1. orthorhombic Sn₂Ge₃S₅ [Immm, no. 71]: DFT-r2SCAN formation enthalpy -0.23 eV atom⁻¹